Computed values

According to GGA-PBE, sodium thallide (space group P4/mmm, No. 123) (ordered Pm3̄m structure) (remark: doubtful) has a relative energy vs. Fd3̄m ordering of 19.74 meV atom⁻¹.